First-principles data

Q: What does vdW-DF-C09 give for LaPtIn₄Ga₂ (space group P4/mmm)?
A: The electronic DOS in a window of about ±0.2 eV centered on the Fermi energy is 0.299 states/eV per atom.

Q: What does AM05 give for Sc₂Cu₂Ga (space group P4/mbm) (under uniaxial strain of +2.4% in the [110] direction) (remark: doubtful)?
A: The electronic DOS in a window of about ±0.2 eV centered on the Fermi energy is 0.734 states/eV per atom.

Q: What does optPBE-vdW give for MgFeCl₆ (space group R-3) (remark: doubtful: the average over energy may be far from the value at the Fermi level itself, and can even change the other way)?
A: The electronic DOS in a window of about ±0.2 eV centered on the Fermi energy is 0.726 states/eV per atom and the DOS spin polarization near E_F is 73.37 %.

Task: estimate the LDA result for Ti₃Nb₃Pb₂ (space group R32).
Answer: electronic DOS in a window of about ±0.2 eV centered on the Fermi energy 1.542 states/eV per atom and largest single-site spin moment (m_max) 0.000 μ_B

Q: What does vdW-DF3-opt2 give for rock-salt cadmium oxide?
A: The electronic DOS in a window of about ±0.2 eV centered on the Fermi energy is 0.256 states/eV per atom and the average electron speed at the Fermi level is 2.288 10⁵ m/s.

Q: What does OFR2 give for TaOsAgO6 (space group P312) (+1% biaxial strain in the (0001) plane)?
A: The electronic DOS in a window of about ±0.2 eV centered on the Fermi energy is 0.349 states/eV per atom, the DOS spin polarization near E_F is 64.77 % and the largest single-site spin moment (m_max) is 1.364 μ_B.

Task: estimate the r²SCAN+D3(BJ)-ATM result for Ti₄Si₂CN (space group P-3m1).
Answer: electronic DOS in a window of about ±0.2 eV centered on the Fermi energy 0.368 states/eV per atom

Task: estimate the r²SCAN+SOC result for Sc5PdGe4 (space group P4/mmm) (remark: doubtful: the average over energy may be far from the value at the Fermi level itself, and can even change the other way).
Answer: electronic DOS in a window of about ±0.2 eV centered on the Fermi energy 0.721 states/eV per atom

Task: estimate the LDA+SOC result for CoSnO3 (space group R-3) (-3% uniaxial strain along [0001]).
Answer: electronic DOS in a window of about ±0.2 eV centered on the Fermi energy 0.887 states/eV per atom, largest single-site spin moment (m_max) 2.539 μ_B and max. abs. orbital moment on a single atom 0.215 μ_B

Task: estimate the mBEEF result for Sn₆CO₂ (space group P-31m).
Answer: electronic DOS in a window of about ±0.2 eV centered on the Fermi energy 0.350 states/eV per atom

Q: What does HSE06 give for TaWRuNi₅ (space group Amm2)?
A: The electronic DOS in a window of about ±0.2 eV centered on the Fermi energy is 0.330 states/eV per atom.

Task: estimate the PBEsol result for RuSi (space group P21/c).
Answer: electronic DOS in a window of about ±0.2 eV centered on the Fermi energy 0.537 states/eV per atom